DFT results

* amorphous In-Ga-Zn oxide (In:Ga:Zn = 3:2:1), metal with the most spin at an O vacancy holding one H (charge 0; with one electron trapped on metals): r2SCAN (remark: not checked against measurements; a learned potential made the glass; this method's Ga and In couplings were 30 to 70% too small in two measured radicals; the isotropic part lacks core polarization; such forms are almost never the stable ones; some sites may ionize in a larger cell; some sites have a separate and much higher structure than the next lower charge's) isotropic ⁶⁹Ga hyperfine coupling (mean over 6 sites where that is Ga) 1933 MHz, isotropic ⁶⁹Ga hyperfine coupling (lowest of 6 sites where that is Ga) 1207 MHz, isotropic ⁶⁹Ga hyperfine coupling (highest of 6 sites where that is Ga) 3009 MHz, scatter (1σ) of the isotropic ⁶⁹Ga hyperfine coupling (over 6 sites where that is Ga) 701 MHz
* amorphous Ga2O3, Ga atom (neighbours O at 1.86, 1.88, 1.91, 2.02 and 2.06 Å; nearest metal Ga at 2.90 Å; 4.49 Å from the defect) at an O vacancy with one H 2.9 Å away (charge 0; as H on metal; the missing O was bonded to 3 Ga; the metals nearest to the vacant site are Ga at 1.4 Å, Ga at 1.8 Å, Ga at 2.6 Å, Ga at 3.4 Å and Ga at 3.5 Å): LAK on r2SCAN geometries (remark: not checked against measurements; a learned potential made the glass; the isotropic part lacks core polarization; this form is never the stable one in HSE06) isotropic ⁶⁹Ga hyperfine coupling 32.2 MHz, principal ⁶⁹Ga hyperfine value (smallest in size) 28.4 MHz, principal ⁶⁹Ga hyperfine value (middle in size) 29.2 MHz, principal ⁶⁹Ga hyperfine value (largest in size) 39.1 MHz
* amorphous gallium-zinc oxide (1:1 Ga:Zn), Ga atom (neighbours O at 1.78, 1.84 and 1.90 Å; nearest metal Zn at 2.68 Å; 1.56 Å from the defect) with the most spin in its sphere at an O vacancy (charge +1; the missing O was bonded to 2 Ga and 1 Zn; nearest metals Ga at 1.6 Å, Ga at 2.0 Å, Zn at 2.4 Å, Zn at 3.1 Å and Zn at 3.2 Å): LAK on r2SCAN geometries (remark: not checked against measurements; a learned potential made the glass; the isotropic part lacks core polarization; this form is never the stable one in HSE06) isotropic ⁶⁹Ga hyperfine coupling 1737 MHz, principal ⁶⁹Ga hyperfine value (smallest in size) 1657 MHz, principal ⁶⁹Ga hyperfine value (middle in size) 1658 MHz, principal ⁶⁹Ga hyperfine value (largest in size) 1897 MHz
* amorphous gallium-zinc oxide (5:1 Ga:Zn), Ga atom (neighbours O at 1.86, 1.87, 1.89 and 1.94 Å; nearest metal Ga at 2.86 Å; 1.79 Å from the defect) at an O vacancy with one H 2.9 Å away (charge 0; as H on metal; the missing O was bonded to 3 Ga; the metals nearest to the vacant site are Ga at 1.7 Å, Ga at 1.8 Å, Ga at 2.2 Å, Ga at 3.4 Å and Ga at 3.4 Å): HSE06 on r2SCAN geometries (remark: not checked against measurements; a learned potential made the glass; this method's Ga and In couplings were 30 to 70% too small in two measured radicals; the isotropic part lacks core polarization; this form is never the stable one in HSE06) isotropic ⁶⁹Ga hyperfine coupling 252 MHz, principal ⁶⁹Ga hyperfine value (smallest in size) 221 MHz, principal ⁶⁹Ga hyperfine value (middle in size) 227 MHz, principal ⁶⁹Ga hyperfine value (largest in size) 310 MHz
* amorphous indium-gallium oxide (1:5 In:Ga), Ga atom (neighbours O at 1.82, 1.90, 1.95 and 1.99 Å; nearest metal Ga at 2.90 Å; 2.13 Å from the defect) at an O vacancy holding one H (charge 0; as H on metal; the missing O was bonded to 3 Ga; nearest metals Ga at 1.8 Å, Ga at 2.1 Å, Ga at 2.1 Å, In at 3.2 Å and Ga at 3.4 Å): r2SCAN (remark: not checked against measurements; a learned potential made the glass; it may ionize in a larger cell; this method's Ga and In couplings were 30 to 70% too small in two measured radicals; the isotropic part lacks core polarization; this form is never the stable one in HSE06) isotropic ⁶⁹Ga hyperfine coupling 526 MHz, principal ⁶⁹Ga hyperfine value (smallest in size) 506 MHz, principal ⁶⁹Ga hyperfine value (middle in size) 510 MHz, principal ⁶⁹Ga hyperfine value (largest in size) 564 MHz
* am-InGaZnO<sub>4</sub>, Ga atom (neighbours O at 1.84, 1.85 and 1.89 Å; nearest metal Zn at 2.90 Å; 1.97 Å from the defect) with the most spin in its sphere at an O vacancy holding one H (charge 0; as H on metal; the missing O was bonded to 1 In, 1 Ga and 2 Zn; nearest metals Ga at 2.0 Å, Zn at 2.2 Å, In at 2.3 Å, Zn at 2.4 Å and In at 3.5 Å): LAK on r2SCAN geometries (remark: not checked against measurements; a learned potential made the glass; it may ionize in a larger cell; the isotropic part lacks core polarization; this form is never the stable one in HSE06) isotropic ⁶⁹Ga hyperfine coupling 3511 MHz, principal ⁶⁹Ga hyperfine value (smallest in size) 3433 MHz, principal ⁶⁹Ga hyperfine value (middle in size) 3434 MHz, principal ⁶⁹Ga hyperfine value (largest in size) 3665 MHz
* amorphous indium-gallium oxide (1:2 In:Ga), Ga atom (neighbours O at 1.81, 1.85 and 1.90 Å; H at 1.58 Å; nearest metal In at 2.95 Å; 1.58 Å from the defect) at an O vacancy holding one H (charge 0; as H on metal; the missing O was bonded to 1 In and 3 Ga; nearest metals Ga at 1.4 Å, Ga at 2.2 Å, In at 2.3 Å, Ga at 2.7 Å and Ga at 3.3 Å): r2SCAN (remark: not checked against measurements; a learned potential made the glass; it may ionize in a larger cell; this method's Ga and In couplings were 30 to 70% too small in two measured radicals; the isotropic part lacks core polarization; this form is never the stable one in HSE06) isotropic ⁶⁹Ga hyperfine coupling 861 MHz, principal ⁶⁹Ga hyperfine value (smallest in size) 834 MHz, principal ⁶⁹Ga hyperfine value (middle in size) 834 MHz, principal ⁶⁹Ga hyperfine value (largest in size) 916 MHz